Simulation summary

1. amorphous In-Ga-Zn oxide (In:Ga:Zn = 1:2:1), O atom (bonded to 1 In, 1 Ga and 1 Zn; to 2 In and 1 Ga without the defect; 2.75 Å from the defect) at an O vacancy holding two H (charge +2; as one H on metal and a hydroxyl; the missing O was bonded to 2 In, 1 Ga and 1 Zn; nearest metals Zn at 2.0 Å, Ga at 2.1 Å, In at 2.5 Å, In at 2.9 Å and Ga at 3.2 Å): DFT (r2SCAN) (remark: not checked against measurements; a learned potential made the glass; without the cell's charged background, about 0.2 eV higher per unit of positive charge; with the core hole its sign may differ) initial-state O 1s binding-energy shift (relative to its element's mean in the defect-free film) 0.47 eV, initial-state O 1s binding-energy shift (relative to the same atom without the defect) 0.74 eV
2. low-density amorphous InGaZnO4 (5.24 g/cm³), O atom (bonded to 2 In and 1 Ga; 3.05 Å from the defect) at an O vacancy (charge +2; the missing O was bonded to 2 In and 2 Zn; nearest metals Zn at 2.3 Å, In at 2.5 Å, Zn at 3.1 Å, Ga at 3.3 Å and In at 3.3 Å): DFT (r2SCAN) (remark: not checked against measurements; a learned potential made the glass; without the cell's charged background, about 0.2 eV higher per unit of positive charge; with the core hole its sign may differ) initial-state O 1s binding-energy shift (relative to its element's mean in the defect-free film) 0.18 eV, initial-state O 1s binding-energy shift (relative to the same atom without the defect) 0.15 eV
3. amorphous In-Ga oxide (In:Ga = 1:5), O atom (bonded to 2 In and 1 Ga; 2.65 Å from the defect) at an O vacancy (charge +2; the missing O was bonded to 3 Ga; nearest metals Ga at 2.0 Å, Ga at 2.2 Å, Ga at 2.3 Å, Ga at 3.2 Å and Ga at 3.9 Å): DFT (r2SCAN) (remark: not checked against measurements; a learned potential made the glass; without the cell's charged background, about 0.2 eV higher per unit of positive charge; with the core hole its sign may differ) initial-state O 1s binding-energy shift (relative to its element's mean in the defect-free film) 0.22 eV, initial-state O 1s binding-energy shift (relative to the same atom without the defect) 0.34 eV
4. amorphous indium gallium oxide with an atomic In:Ga ratio of 3:1, O atom (bonded to 4 In; 3.21 Å from the defect) at interstitial H (charge +1; as a hydroxyl; nearest metals In at 2.8 Å, Ga at 2.9 Å, In at 2.9 Å, In at 3.1 Å and In at 3.1 Å): DFT (r2SCAN) (remark: not checked against measurements; a learned potential made the glass; includes a lasting rearrangement of the glass; without the cell's charged background, about 0.2 eV higher per unit of positive charge; with the core hole its sign may differ) initial-state O 1s binding-energy shift (relative to its element's mean in the defect-free film) 0.94 eV, initial-state O 1s binding-energy shift (relative to the same atom without the defect) 0.34 eV
5. amorphous 1:3:6 indium-gallium-zinc oxide, O atom (bonded to 2 Ga and 1 Zn; to 2 Ga and 2 Zn without the defect; 2.81 Å from the defect) at an O vacancy holding two H (charge +2; as one H on metal and a hydroxyl; the missing O was bonded to 1 In, 1 Ga and 1 Zn; nearest metals Ga at 2.1 Å, Zn at 2.5 Å, In at 2.7 Å, Zn at 3.3 Å and Ga at 3.5 Å): DFT (r2SCAN) (remark: not checked against measurements; a learned potential made the glass; without the cell's charged background, about 0.2 eV higher per unit of positive charge; with the core hole its sign may differ) initial-state O 1s binding-energy shift (relative to its element's mean in the defect-free film) 0.13 eV, initial-state O 1s binding-energy shift (relative to the same atom without the defect) -0.33 eV
6. amorphous 1:3:2 indium-gallium-zinc oxide, O atom (bonded to 2 Ga and 1 Zn; 2.83 Å from the defect) at interstitial H (charge -1; as a hydroxyl; nearest metals Ga at 2.4 Å, Zn at 2.5 Å, In at 3.1 Å, Ga at 3.4 Å and Zn at 3.7 Å): DFT (r2SCAN) (remark: not checked against measurements; a learned potential made the glass; it may ionize in a larger cell; metals trap two of the electrons, and in HSE06 such forms are almost never as stable as charge +1; without the cell's charged background, about 0.2 eV higher per unit of positive charge; with the core hole its sign may differ) initial-state O 1s binding-energy shift (relative to its element's mean in the defect-free film) -0.36 eV, initial-state O 1s binding-energy shift (relative to the same atom without the defect) -0.11 eV
7. amorphous 4:2:3 indium-gallium-zinc oxide, O atom (neighbours Ga at 1.92 Å (which has 4 O), Zn at 1.96 Å (3 O), Zn at 2.00 Å (4 O), Zn at 2.13 Å (4 O); 2.62 Å from the defect) at an O vacancy holding one H (charge +1; as H on metal; the missing O was bonded to 2 In and 2 Zn; nearest metals In at 2.0 Å, Zn at 2.2 Å, In at 2.3 Å, Zn at 2.6 Å and In at 3.4 Å): DFT (r2SCAN) (remark: not checked against measurements; a learned potential made the glass; without the cell's charged background, about 0.2 eV higher per unit of positive charge; with the core hole its sign may differ) initial-state O 1s binding-energy shift (relative to its element's mean in the defect-free film) 0.54 eV, initial-state O 1s binding-energy shift (relative to the same atom without the defect) 0.41 eV
8. amorphous 2:1:1 indium-gallium-zinc oxide, O atom (bonded to 2 In and 1 Ga; 3.27 Å from the defect) at interstitial H (charge -1; as H on metal; nearest metals In at 1.8 Å, Ga at 2.4 Å, In at 2.6 Å, In at 3.2 Å and Zn at 3.4 Å): DFT (r2SCAN) (remark: not checked against measurements; a learned potential made the glass; usually not the lowest form at this charge; includes a lasting rearrangement of the glass; without the cell's charged background, about 0.2 eV higher per unit of positive charge; with the core hole its sign may differ) initial-state O 1s binding-energy shift (relative to its element's mean in the defect-free film) -0.44 eV, initial-state O 1s binding-energy shift (relative to the same atom without the defect) -0.13 eV
9. amorphous 3:1:2 indium-gallium-zinc oxide, O atom (bonded to 2 In and 2 Zn; 3.52 Å from the defect) at interstitial H (charge -1; as H on metal; nearest metals In at 1.8 Å, In at 2.0 Å, In at 2.8 Å, In at 3.0 Å and In at 3.4 Å): DFT (r2SCAN) (remark: not checked against measurements; a learned potential made the glass; usually not the lowest form at this charge; includes a lasting rearrangement of the glass; without the cell's charged background, about 0.2 eV higher per unit of positive charge; with the core hole its sign may differ) initial-state O 1s binding-energy shift (relative to its element's mean in the defect-free film) -0.14 eV, initial-state O 1s binding-energy shift (relative to the same atom without the defect) 0.07 eV
10. amorphous In-Zn oxide (In:Zn = 1:3), O atom (bonded to 1 In and 3 Zn; 3.16 Å from the defect) at an O vacancy holding one H (charge -1; as H on metal; the missing O was bonded to 1 In and 3 Zn; nearest metals Zn at 1.5 Å, Zn at 1.7 Å, Zn at 1.8 Å, Zn at 2.6 Å and Zn at 2.9 Å): DFT (r2SCAN) (remark: not checked against measurements; a learned potential made the glass; metals trap two of the electrons, and in HSE06 such forms are almost never as stable as charge +1; without the cell's charged background, about 0.2 eV higher per unit of positive charge; with the core hole its sign may differ) initial-state O 1s binding-energy shift (relative to its element's mean in the defect-free film) -0.18 eV, initial-state O 1s binding-energy shift (relative to the same atom without the defect) 0.24 eV
11. amorphous In-Zn oxide (In:Zn = 1:1), O atom (bonded to 3 In; to 3 In and 1 Zn without the defect; 2.12 Å from the defect) at an O vacancy (charge +2; the missing O was bonded to 4 In; nearest metals In at 1.8 Å, In at 2.3 Å, In at 2.7 Å, In at 2.7 Å and In at 3.4 Å): DFT (r2SCAN) (remark: not checked against measurements; a learned potential made the glass; the structure isn't a minimum in HSE06; includes a lasting rearrangement of the glass; without the cell's charged background, about 0.2 eV higher per unit of positive charge; with the core hole its sign may differ) initial-state O 1s binding-energy shift (relative to its element's mean in the defect-free film) 0.17 eV, initial-state O 1s binding-energy shift (relative to the same atom without the defect) -0.27 eV
12. amorphous 2:3:1 indium-gallium-zinc oxide, O atom (bonded to 1 In, 1 Ga and 1 Zn; 3.07 Å from the defect) at interstitial H (charge -1; as H on metal; nearest metals Zn at 1.6 Å, Ga at 2.6 Å, Ga at 2.7 Å, Ga at 3.1 Å and Ga at 3.1 Å): DFT (r2SCAN) (remark: not checked against measurements; a learned potential made the glass; usually not the lowest form at this charge; without the cell's charged background, about 0.2 eV higher per unit of positive charge; with the core hole its sign may differ) initial-state O 1s binding-energy shift (relative to its element's mean in the defect-free film) -1.09 eV, initial-state O 1s binding-energy shift (relative to the same atom without the defect) -0.06 eV
13. amorphous In-Ga oxide (In:Ga = 1:1), O atom (bonded to 3 Ga; 2.50 Å from the defect) at an O vacancy holding two H (charge 0; as two H on metals; the missing O was bonded to 1 In and 2 Ga; nearest metals Ga at 1.8 Å, In at 2.1 Å, Ga at 2.9 Å, Ga at 3.0 Å and Ga at 3.3 Å): DFT (r2SCAN) (remark: not checked against measurements; a learned potential made the glass; includes a lasting rearrangement of the glass; with the core hole its sign may differ) initial-state O 1s binding-energy shift (relative to its element's mean in the defect-free film) -0.19 eV, initial-state O 1s binding-energy shift (relative to the same atom without the defect) 0.06 eV
14. amorphous In-Zn oxide (In:Zn = 5:1), O atom (bonded to 4 In; 2.27 Å from the defect) at an O vacancy holding two H (charge +2; as one H on metal and a hydroxyl; the missing O was bonded to 4 In and 1 Zn; nearest metals Zn at 2.0 Å, In at 2.3 Å, In at 2.6 Å, In at 2.7 Å and In at 2.8 Å): DFT (r2SCAN) (remark: not checked against measurements; a learned potential made the glass; without the cell's charged background, about 0.2 eV higher per unit of positive charge; with the core hole its sign may differ) initial-state O 1s binding-energy shift (relative to its element's mean in the defect-free film) 0.51 eV, initial-state O 1s binding-energy shift (relative to the same atom without the defect) 0.18 eV
15. amorphous 10:1:1 indium-gallium-zinc oxide, O atom (bonded to 3 In; 2.59 Å from the defect) at an O vacancy (charge 0; the missing O was bonded to 3 In; nearest metals In at 1.8 Å, In at 1.8 Å, In at 3.0 Å, In at 3.2 Å and In at 3.5 Å): DFT (r2SCAN) (remark: not checked against measurements; a learned potential made the glass; with the core hole its sign may differ) initial-state O 1s binding-energy shift (relative to its element's mean in the defect-free film) -0.07 eV, initial-state O 1s binding-energy shift (relative to the same atom without the defect) 0.04 eV
16. amorphous Ga2O3 (a-Ga2O3), O atom (bonded to 3 Ga; 3.96 Å from the defect) at interstitial H (charge -1; as H on metal; nearest metals Ga at 1.6 Å, Ga at 2.0 Å, Ga at 2.7 Å, Ga at 2.8 Å and Ga at 3.2 Å): DFT (r2SCAN) (remark: not checked against measurements; a learned potential made the glass; usually not the lowest form at this charge; without the cell's charged background, about 0.2 eV higher per unit of positive charge; with the core hole its sign may differ) initial-state O 1s binding-energy shift (relative to its element's mean in the defect-free film) 0.03 eV, initial-state O 1s binding-energy shift (relative to the same atom without the defect) 0.04 eV
17. amorphous 4:1:1 indium-gallium-zinc oxide, O atom (bonded to 2 In and 1 Ga; 3.69 Å from the defect) at interstitial H (charge -1; as a hydroxyl; nearest metals Ga at 2.5 Å, Zn at 2.7 Å, In at 2.7 Å, Zn at 3.1 Å and In at 3.2 Å): DFT (r2SCAN) (remark: not checked against measurements; a learned potential made the glass; it may ionize in a larger cell; metals trap two of the electrons, and in HSE06 such forms are almost never as stable as charge +1; without the cell's charged background, about 0.2 eV higher per unit of positive charge; with the core hole its sign may differ) initial-state O 1s binding-energy shift (relative to its element's mean in the defect-free film) -0.12 eV, initial-state O 1s binding-energy shift (relative to the same atom without the defect) 0.12 eV
18. amorphous indium gallium oxide with an atomic In:Ga ratio of 2:1, O atom (neighbours Ga at 1.86 Å (which has 4 O), In at 2.04 Å (5 O), In at 2.13 Å (6 O); 3.12 Å from the defect) at an O vacancy holding one H (charge -1; as H on metal; the missing O was bonded to 2 In and 1 Ga; nearest metals In at 1.8 Å, In at 2.2 Å, Ga at 2.9 Å, Ga at 3.2 Å and Ga at 3.2 Å): DFT (r2SCAN) (remark: not checked against measurements; a learned potential made the glass; it may ionize in a larger cell; metals trap two of the electrons, and in HSE06 such forms are almost never as stable as charge +1; without the cell's charged background, about 0.2 eV higher per unit of positive charge; with the core hole its sign may differ) initial-state O 1s binding-energy shift (relative to its element's mean in the defect-free film) -0.02 eV, initial-state O 1s binding-energy shift (relative to the same atom without the defect) 0.34 eV
19. amorphous 1:1:4 indium-gallium-zinc oxide, O atom (bonded to 2 In and 2 Zn; 2.80 Å from the defect) at an O vacancy (charge 0; the missing O was bonded to 1 Ga and 2 Zn; nearest metals Zn at 1.5 Å, Ga at 1.6 Å, Zn at 1.8 Å, Zn at 3.4 Å and In at 3.6 Å): DFT (r2SCAN) (remark: not checked against measurements; a learned potential made the glass; with the core hole its sign may differ) initial-state O 1s binding-energy shift (relative to its element's mean in the defect-free film) 0.21 eV, initial-state O 1s binding-energy shift (relative to the same atom without the defect) 0.10 eV
20. amorphous indium zinc oxide with an atomic In:Zn ratio of 2:1, O atom (bonded to 2 In and 1 Zn; 3.27 Å from the defect) at an O vacancy (charge +2; the missing O was bonded to 3 In; nearest metals In at 2.1 Å, In at 2.6 Å, In at 3.4 Å, In at 3.5 Å and In at 3.5 Å): DFT (r2SCAN) (remark: not checked against measurements; a learned potential made the glass; without the cell's charged background, about 0.2 eV higher per unit of positive charge; with the core hole its sign may differ) initial-state O 1s binding-energy shift (relative to its element's mean in the defect-free film) -0.54 eV, initial-state O 1s binding-energy shift (relative to the same atom without the defect) -0.09 eV
21. amorphous 5:1:6 indium-gallium-zinc oxide, O atom (bonded to 1 In and 3 Zn; 2.81 Å from the defect) at interstitial H (charge -1; as H on metal; nearest metals Zn at 1.7 Å, Zn at 1.7 Å, Zn at 1.8 Å, In at 2.9 Å and Zn at 3.3 Å): DFT (r2SCAN) (remark: not checked against measurements; a learned potential made the glass; usually not the lowest form at this charge; includes a lasting rearrangement of the glass; without the cell's charged background, about 0.2 eV higher per unit of positive charge; with the core hole its sign may differ) initial-state O 1s binding-energy shift (relative to its element's mean in the defect-free film) 0.12 eV, initial-state O 1s binding-energy shift (relative to the same atom without the defect) -0.31 eV
22. amorphous indium zinc oxide with an atomic In:Zn ratio of 1:5, O atom (bonded to 3 In; 3.13 Å from the defect) at interstitial H (charge -1; as a hydroxyl; nearest metals Zn at 2.4 Å, Zn at 2.5 Å, In at 2.6 Å, Zn at 2.7 Å and In at 2.9 Å): DFT (r2SCAN) (remark: not checked against measurements; a learned potential made the glass; it may ionize in a larger cell; metals trap two of the electrons, and in HSE06 such forms are almost never as stable as charge +1; without the cell's charged background, about 0.2 eV higher per unit of positive charge; with the core hole its sign may differ) initial-state O 1s binding-energy shift (relative to its element's mean in the defect-free film) 0.23 eV, initial-state O 1s binding-energy shift (relative to the same atom without the defect) -0.09 eV
23. amorphous 2:2:1 indium-gallium-zinc oxide, O atom (bonded to 2 In and 1 Ga; to 3 In and 1 Ga without the defect; 3.47 Å from the defect) at interstitial H (charge +1; as a hydroxyl; nearest metals In at 2.6 Å, In at 2.8 Å, In at 2.9 Å, In at 3.0 Å and Ga at 3.1 Å): DFT (r2SCAN) (remark: not checked against measurements; a learned potential made the glass; without the cell's charged background, about 0.2 eV higher per unit of positive charge; with the core hole its sign may differ) initial-state O 1s binding-energy shift (relative to its element's mean in the defect-free film) -0.38 eV, initial-state O 1s binding-energy shift (relative to the same atom without the defect) 0.01 eV
24. amorphous In-Ga-Zn oxide (In:Ga:Zn = 1:1:2), O atom (neighbours Ga at 1.89 Å (which has 4 O), Zn at 1.99 Å (4 O), In at 2.07 Å (5 O), Zn at 2.29 Å (5 O)), defect-free, quenched sample 1: DFT (r2SCAN) (remark: not checked against measurements; a learned potential made the glass) initial-state O 1s binding-energy shift (relative to its element's mean in the defect-free film) 0.17 eV
25. amorphous gallium zinc oxide with an atomic Ga:Zn ratio of 1:2, O atom (bonded to 2 Ga and 1 Zn; 2.92 Å from the defect) at an O vacancy holding two H (charge 0; as two H on metals; the missing O was bonded to 2 Ga and 1 Zn; nearest metals Ga at 1.8 Å, Zn at 2.0 Å, Zn at 2.5 Å, Zn at 2.6 Å and Zn at 3.5 Å): DFT (r2SCAN) (remark: not checked against measurements; a learned potential made the glass; includes a lasting rearrangement of the glass; with the core hole its sign may differ) initial-state O 1s binding-energy shift (relative to its element's mean in the defect-free film) 0.46 eV, initial-state O 1s binding-energy shift (relative to the same atom without the defect) 0.00 eV
26. amorphous In-Ga oxide (In:Ga = 1:2), O atom (of a hydroxyl; neighbours Ga at 1.87 Å (which has 4 O), In at 2.17 Å (6 O); H at 1.016 Å; 1.02 Å from the defect) at interstitial H (charge +1; as a hydroxyl; nearest metals Ga at 2.3 Å, In at 2.5 Å, Ga at 2.7 Å, Ga at 2.8 Å and In at 3.1 Å): DFT (r2SCAN) (remark: not checked against measurements; a learned potential made the glass; without the cell's charged background, about 0.2 eV higher per unit of positive charge; with the core hole its sign may differ) initial-state O 1s binding-energy shift (relative to its element's mean in the defect-free film) 0.67 eV, initial-state O 1s binding-energy shift (relative to the same atom without the defect) 1.06 eV
27. amorphous 3:2:1 indium-gallium-zinc oxide, O atom (bonded to 3 In and 1 Ga; 3.03 Å from the defect) at interstitial H (charge +1; as a hydroxyl; nearest metals In at 2.6 Å, Ga at 2.6 Å, In at 2.8 Å, In at 3.1 Å and In at 3.1 Å): DFT (r2SCAN) (remark: not checked against measurements; a learned potential made the glass; includes a lasting rearrangement of the glass; without the cell's charged background, about 0.2 eV higher per unit of positive charge; with the core hole its sign may differ) initial-state O 1s binding-energy shift (relative to its element's mean in the defect-free film) 0.29 eV, initial-state O 1s binding-energy shift (relative to the same atom without the defect) -0.02 eV
28. amorphous gallium zinc oxide with an atomic Ga:Zn ratio of 1:5, O atom (of a hydroxyl; neighbours Zn at 2.02 Å (which has 4 O), Zn at 2.08 Å (4 O), Zn at 2.15 Å (4 O); H at 0.973 Å; 0.97 Å from the defect) at interstitial H (charge -1; as a hydroxyl; nearest metals Zn at 2.4 Å, Zn at 2.4 Å, Zn at 2.4 Å, Ga at 2.9 Å and Zn at 2.9 Å): DFT (r2SCAN) (remark: not checked against measurements; a learned potential made the glass; metals trap two of the electrons, and in HSE06 such forms are almost never as stable as charge +1; without the cell's charged background, about 0.2 eV higher per unit of positive charge; with the core hole its sign may differ) initial-state O 1s binding-energy shift (relative to its element's mean in the defect-free film) 1.41 eV, initial-state O 1s binding-energy shift (relative to the same atom without the defect) 1.31 eV
29. amorphous In-Ga-Zn oxide (In:Ga:Zn = 3:1:1), O atom (bonded to 2 In, 1 Ga and 1 Zn; 3.30 Å from the defect) at interstitial H (charge +1; as a hydroxyl; nearest metals Zn at 2.5 Å, In at 2.7 Å, Zn at 2.7 Å, In at 2.8 Å and Zn at 2.8 Å): DFT (r2SCAN) (remark: not checked against measurements; a learned potential made the glass; without the cell's charged background, about 0.2 eV higher per unit of positive charge; with the core hole its sign may differ) initial-state O 1s binding-energy shift (relative to its element's mean in the defect-free film) 0.36 eV, initial-state O 1s binding-energy shift (relative to the same atom without the defect) 0.10 eV